{"formula": "surface reaction CH3C(C)OH(ads) + O(ads) → CH3C(C)O(ads) + OH(ads) on Ru(0001)", "xc": "harmonic transition-state theory on optB88-vdW//rev-vdW-DF2", "remark": "the same calculation in rev-vdW-DF2 missed its lab check on barriers; no saddle was found on the path", "log10 of the forward reaction rate per site in s⁻¹ at unit coverages and 200 °C": 8.0, "log10 of the forward reaction rate per site in s⁻¹ at unit coverages and 300 °C": 9.0, "log10 of the forward reaction rate per site in s⁻¹ at unit coverages and 400 °C": 9.7}
{"formula": "reaction CoCp(CO)2* + H* → Co(CO)2* + CpH* on Co(0001)", "xc": "harmonic transition-state theory on r2SCAN+rVV10//rev-vdW-DF2", "remark": "the same calculation in rev-vdW-DF2 missed its lab check on barriers; its magnetic state may differ from rev-vdW-DF2's; only an estimate, as no saddle converged", "log10 of the forward reaction rate per site in s⁻¹ at unit coverages and 200 °C": -10.4, "log10 of the forward reaction rate per site in s⁻¹ at unit coverages and 300 °C": -6.2, "log10 of the forward reaction rate per site in s⁻¹ at unit coverages and 400 °C": -3.3, "log10 of the reverse rate coefficient in s⁻¹ per surface site at 300 °C, for unit coverages of the reacting species": -0.9}
{"formula": "the reaction SiCl3F* → SiCl3* + F* on Mo/Si-terminated tetragonal MoSi2(110)", "xc": "harmonic transition-state theory on RPBE//rev-vdW-DF2", "remark": "only an estimate, as no saddle converged", "log10 of the forward rate constant in s⁻¹ at 200 °C": 3.9, "log10 of the forward rate constant in s⁻¹ at 300 °C": 5.5, "log10 of the forward rate constant in s⁻¹ at 400 °C": 6.6, "log10 of the reverse rate coefficient in s⁻¹ per surface site at 300 °C, for unit coverages of the reacting species": 7.2, "log10 of the fraction of gas-phase collisions with the surface that lead to reaction at 300 °C": -8.1}
{"formula": "the reaction C2H5* → CH3* + CH2* on Rh(211)", "xc": "harmonic transition-state theory on RPBE//rev-vdW-DF2", "log10 of the forward rate constant in s⁻¹ at 200 °C": 2.6, "log10 of the forward rate constant in s⁻¹ at 300 °C": 4.4, "log10 of the forward rate constant in s⁻¹ at 400 °C": 5.7, "log10 of the reverse rate coefficient in s⁻¹ per surface site at 300 °C, for unit coverages of the reacting species": 3.5}
{"formula": "the reaction CH3NCH2CHN(CH2)CH3* → CH3N(CH2)CHCHNCH3* + H* on Co/Si-terminated CoSi(100)", "xc": "harmonic transition-state theory on rev-vdW-DF2", "remark": "this method missed its lab check on barriers", "log10 of the forward rate constant in s⁻¹ at 200 °C": 4.1, "log10 of the forward rate constant in s⁻¹ at 300 °C": 5.7, "log10 of the forward rate constant in s⁻¹ at 400 °C": 6.9, "log10 of the reverse rate coefficient in s⁻¹ per surface site at 300 °C, for unit coverages of the reacting species": 3.8}
{"formula": "reaction NH* + O* → OH* + N* on Si-terminated ZrSi2(021) (axes c < a < b)", "xc": "harmonic transition-state theory on rev-vdW-DF2", "remark": "this method missed its lab check on barriers", "log10 of the forward reaction rate per site in s⁻¹ at unit coverages and 200 °C": 1.3, "log10 of the forward reaction rate per site in s⁻¹ at unit coverages and 300 °C": 3.3, "log10 of the forward reaction rate per site in s⁻¹ at unit coverages and 400 °C": 4.8, "log10 of the reverse rate coefficient in s⁻¹ per surface site at 300 °C, for unit coverages of the reacting species": 8.9}
{"formula": "ligand dissociation step IrO(Me-amd)(ad) → IrO(ad) + Me-amd(ad) on iridium (111)", "case": "Me-amd: N,N'-dimethylacetamidinate", "xc": "harmonic transition-state theory on r2SCAN+rVV10//rev-vdW-DF2", "remark": "the same calculation in rev-vdW-DF2 missed its lab check on barriers", "log10 of the forward rate constant in s⁻¹ at 200 °C": 11.1, "log10 of the forward rate constant in s⁻¹ at 300 °C": 11.4, "log10 of the forward rate constant in s⁻¹ at 400 °C": 11.6, "log10 of the reverse rate coefficient in s⁻¹ per surface site at 300 °C, for unit coverages of the reacting species": 6.8}
{"formula": "the reaction SiHCl* → SiCl* + H* on Si-terminated PtSi(011) (axes b < a < c)", "xc": "harmonic transition-state theory on rev-vdW-DF2", "remark": "this method missed its lab check on barriers", "log10 of the forward rate constant in s⁻¹ at 200 °C": 8.9, "log10 of the forward rate constant in s⁻¹ at 300 °C": 9.7, "log10 of the forward rate constant in s⁻¹ at 400 °C": 10.3, "log10 of the reverse rate coefficient in s⁻¹ per surface site at 300 °C, for unit coverages of the reacting species": 5.6}
{"formula": "Ir(cyclo[CCHCHCHCH])* → Ir* + cyclo[CCHCHCHCH]* on Al/Ir-terminated IrAl(110)", "xc": "harmonic transition-state theory on RPBE//rev-vdW-DF2", "log10 of the forward rate constant in s⁻¹ at 200 °C": -1.5, "log10 of the forward rate constant in s⁻¹ at 300 °C": 1.1, "log10 of the forward rate constant in s⁻¹ at 400 °C": 2.9, "log10 of the reverse rate coefficient in s⁻¹ per surface site at 300 °C, for unit coverages of the reacting species": 11.8}
{"formula": "surface reaction SiCH3* → CH3* + Si* on the Si-terminated CoSi2(111) surface", "xc": "harmonic transition-state theory on rev-vdW-DF2", "remark": "this method missed its lab check on barriers", "log10 of the forward rate constant in s⁻¹ at 200 °C": -3.4, "log10 of the forward rate constant in s⁻¹ at 300 °C": -0.6, "log10 of the forward rate constant in s⁻¹ at 400 °C": 1.4, "log10 of the reverse rate coefficient in s⁻¹ per surface site at 300 °C, for unit coverages of the reacting species": 2.8}
{"formula": "the reaction CH3CH2CH3* → CH3CH2CH2* + H* on Si-terminated C49-TiSi2(021) (axes a < c < b)", "xc": "harmonic transition-state theory on optB88-vdW//rev-vdW-DF2", "remark": "the same calculation in rev-vdW-DF2 missed its lab check on barriers", "log10 of the forward rate constant in s⁻¹ at 200 °C": -3.9, "log10 of the forward rate constant in s⁻¹ at 300 °C": -1.1, "log10 of the forward rate constant in s⁻¹ at 400 °C": 0.8, "log10 of the reverse rate coefficient in s⁻¹ per surface site at 300 °C, for unit coverages of the reacting species": -4.3, "log10 of the fraction of gas-phase collisions with the surface that lead to reaction at 300 °C": -13.2}
{"formula": "NO* → N* + O* on W(110)", "xc": "harmonic transition-state theory on r2SCAN+rVV10//rev-vdW-DF2", "remark": "the same calculation in rev-vdW-DF2 missed its lab check on barriers; the saddle has no imaginary mode on a rigid slab; the saddle is mainly another motion than the bond's breaking", "log10 of the forward rate constant in s⁻¹ at 200 °C": 12.8, "log10 of the forward rate constant in s⁻¹ at 300 °C": 12.8, "log10 of the forward rate constant in s⁻¹ at 400 °C": 12.8, "log10 of the reverse rate coefficient in s⁻¹ per surface site at 300 °C, for unit coverages of the reacting species": -19.7}
{"formula": "reaction COH* → OH* + C* on Ni/Si-terminated NiSi(010) (axes b < a < c)", "xc": "harmonic transition-state theory on r2SCAN+rVV10//rev-vdW-DF2", "remark": "the same calculation in rev-vdW-DF2 missed its lab check on barriers", "log10 of the forward rate constant in s⁻¹ at 200 °C": 9.2, "log10 of the forward rate constant in s⁻¹ at 300 °C": 9.8, "log10 of the forward rate constant in s⁻¹ at 400 °C": 10.2, "log10 of the reverse rate coefficient in s⁻¹ per surface site at 300 °C, for unit coverages of the reacting species": -3.3}
{"formula": "reaction Cu(CH3N(CH3)CH2C(CH3)O)(dmap)* → Cu(dmap)* + CH3N(CH3)CH2C(CH3)O* on Al-terminated θ-CuAl2(001)", "case": "dmap: 1-dimethylamino-2-propoxide", "xc": "harmonic transition-state theory on rev-vdW-DF2", "remark": "this method missed its lab check on barriers; a bond is so stretched that an adsorbate may be little more than its pieces; an earlier saddle may be higher", "log10 of the forward rate constant in s⁻¹ at 200 °C": 7.6, "log10 of the forward rate constant in s⁻¹ at 300 °C": 8.5, "log10 of the forward rate constant in s⁻¹ at 400 °C": 9.1}
{"formula": "the reaction Ti(N(CH3)2)Cl* → Ti(N(CH3)2)* + Cl* on N/Ti-terminated TiN(100)", "xc": "harmonic transition-state theory on optB88-vdW//rev-vdW-DF2", "remark": "the same calculation in rev-vdW-DF2 missed its lab check on barriers", "log10 of the forward rate constant in s⁻¹ at 200 °C": -4.0, "log10 of the forward rate constant in s⁻¹ at 300 °C": -1.1, "log10 of the forward rate constant in s⁻¹ at 400 °C": 1.0, "log10 of the reverse rate coefficient in s⁻¹ per surface site at 300 °C, for unit coverages of the reacting species": 12.1}
{"formula": "the reaction CH2NH* → CH2N* + H* on Mo/N-terminated β-Mo2N(001)", "xc": "harmonic transition-state theory on RPBE//rev-vdW-DF2", "log10 of the forward rate constant in s⁻¹ at 200 °C": 1.4, "log10 of the forward rate constant in s⁻¹ at 300 °C": 3.6, "log10 of the forward rate constant in s⁻¹ at 400 °C": 5.1, "log10 of the reverse rate coefficient in s⁻¹ per surface site at 300 °C, for unit coverages of the reacting species": 1.8, "log10 of the fraction of gas-phase collisions with the surface that lead to reaction at 300 °C": -1.4}
{"formula": "the reaction AlH(EtCp)* → AlH* + (EtCp)* on Al/Co-terminated CoAl(110)", "xc": "harmonic transition-state theory on optB88-vdW//rev-vdW-DF2", "remark": "the same calculation in rev-vdW-DF2 missed its lab check on barriers; no saddle, and the path may rise further", "log10 of the forward rate constant in s⁻¹ at 200 °C": 5.7, "log10 of the forward rate constant in s⁻¹ at 300 °C": 7.0, "log10 of the forward rate constant in s⁻¹ at 400 °C": 8.0, "log10 of the reverse rate coefficient in s⁻¹ per surface site at 300 °C, for unit coverages of the reacting species": 4.9}
{"formula": "the reaction Ru(PF3)4* → Ru(PF3)3* + PF3* on Ru/Si-terminated CsCl-type RuSi(110)", "xc": "harmonic transition-state theory on rev-vdW-DF2", "remark": "this method missed its lab check on barriers; the saddle has no imaginary mode on a rigid slab", "log10 of the forward rate constant in s⁻¹ at 200 °C": 12.3, "log10 of the forward rate constant in s⁻¹ at 300 °C": 12.3, "log10 of the forward rate constant in s⁻¹ at 400 °C": 12.3, "log10 of the reverse rate coefficient in s⁻¹ per surface site at 300 °C, for unit coverages of the reacting species": -2.5}
{"formula": "the reaction Mo(N(CH3)2)2* + H* → Mo(N(CH3)2)* + HN(CH3)2* on Mo(321)", "xc": "harmonic transition-state theory on RPBE//rev-vdW-DF2", "remark": "the saddle is only one stage's, and another may be higher; DFT didn't follow the whole path", "log10 of the forward reaction rate per site in s⁻¹ at unit coverages and 200 °C": -3.4, "log10 of the forward reaction rate per site in s⁻¹ at unit coverages and 300 °C": -0.6, "log10 of the forward reaction rate per site in s⁻¹ at unit coverages and 400 °C": 1.5, "log10 of the reverse rate coefficient in s⁻¹ per surface site at 300 °C, for unit coverages of the reacting species": 2.8}
{"formula": "SiH2I2* → SiHI2* + H* on the Si-terminated TaSi2(10-12) surface", "xc": "harmonic transition-state theory on optB88-vdW//rev-vdW-DF2", "remark": "the same calculation in rev-vdW-DF2 missed its lab check on barriers; it probably has a faster way to split; no saddle was found on the path", "log10 of the forward rate constant in s⁻¹ at 200 °C": 11.4, "log10 of the forward rate constant in s⁻¹ at 300 °C": 11.7, "log10 of the forward rate constant in s⁻¹ at 400 °C": 11.9, "log10 of the reverse rate coefficient in s⁻¹ per surface site at 300 °C, for unit coverages of the reacting species": 8.2, "log10 of the fraction of gas-phase collisions with the surface that lead to reaction at 300 °C": 0.0}
{"formula": "H elimination from cyclo[CCCHCHCHCH]* to give cyclo[CCCCHCHCH]* + H* on the Si-terminated (112) face of tetragonal WSi2", "xc": "harmonic transition-state theory on rev-vdW-DF2", "remark": "this method missed its lab check on barriers; a much lower path may exist", "log10 of the forward rate constant in s⁻¹ at 200 °C": -1.0, "log10 of the forward rate constant in s⁻¹ at 300 °C": 1.4, "log10 of the forward rate constant in s⁻¹ at 400 °C": 3.0, "log10 of the reverse rate coefficient in s⁻¹ per surface site at 300 °C, for unit coverages of the reacting species": -1.7}
{"formula": "the reaction CH2CHCH* → C2H2* + CH2* on Si-terminated IrSi(011) (axes b < a < c)", "xc": "harmonic transition-state theory on r2SCAN+rVV10//rev-vdW-DF2", "remark": "the same calculation in rev-vdW-DF2 missed its lab check on barriers", "log10 of the forward rate constant in s⁻¹ at 200 °C": -3.3, "log10 of the forward rate constant in s⁻¹ at 300 °C": -0.5, "log10 of the forward rate constant in s⁻¹ at 400 °C": 1.5, "log10 of the reverse rate coefficient in s⁻¹ per surface site at 300 °C, for unit coverages of the reacting species": 2.9}
{"formula": "the reaction AlF* + H* → Al* + HF* on Al-terminated γ-TiAl(110)", "xc": "harmonic transition-state theory on rev-vdW-DF2", "remark": "this method missed its lab check on barriers; the saddle has no imaginary mode on a rigid slab", "log10 of the forward reaction rate per site in s⁻¹ at unit coverages and 200 °C": -15.4, "log10 of the forward reaction rate per site in s⁻¹ at unit coverages and 300 °C": -10.3, "log10 of the forward reaction rate per site in s⁻¹ at unit coverages and 400 °C": -6.7, "log10 of the reverse rate coefficient in s⁻¹ per surface site at 300 °C, for unit coverages of the reacting species": 11.1}
{"formula": "cyclo[CH(SiH3)CHCHCHCH](ads) → cyclo[CH(SiH2)CHCHCHCH](ads) + H(ads) on the Ni-terminated (100) surface of δ-Ni2Si, indexed with b < a < c", "xc": "harmonic transition-state theory on RPBE//rev-vdW-DF2", "remark": "it probably has a faster way to split", "log10 of the forward rate constant in s⁻¹ at 200 °C": 13.0, "log10 of the forward rate constant in s⁻¹ at 300 °C": 13.0, "log10 of the forward rate constant in s⁻¹ at 400 °C": 13.1, "log10 of the reverse rate coefficient in s⁻¹ per surface site at 300 °C, for unit coverages of the reacting species": 11.7, "log10 of the fraction of gas-phase collisions with the surface that lead to reaction at 300 °C": 0.0}